Q: What does HSE06 at r²SCAN's lattice give for fluorine at an interstitial site complexed with a boron atom occupying a carbon lattice site in 4H-CSi in No. 186 (4H polytype, charge +1, Cs symmetry, local vibrational mode: the highest of 2, mainly a stretch of F-B) (remark: may lie within the host's longitudinal optical band)?
A: The harmonic wavenumber is 1035 cm-1.

Q: What does rev-vdW-DF2 give for the band of the antisymmetric deformation of CH3 bonded to Al (4 modes per cell) at the reacting site after the step O-SiMe3* + AlMe3 → O-AlMe2* + SiMe4 (earlier: SiMe3(NMe2) binds at O-H and loses NMe2 as HNMe2) on Q³ α-cristobalite SiO$_2$(101) surface (4.9 SiOH nm⁻²) (supercell cross-section 1.6 nm²) (remark: such values missed their lab check in r2SCAN+rVV10; the product may have lower forms)?
A: The harmonic wavenumber (intensity-weighted mean) is 1421 cm-1.